Computed values

We ran HSE on Ca$_3$MgS$_4$ in Cmmm, No. 65 and found that its V/N is 21.7 Å³ per atom.
When Ba2PtNiSb2 in P-6m2 is calculated with optB86b-vdW+SOC, the calculated E$_{gap}$ is 0.00 eV.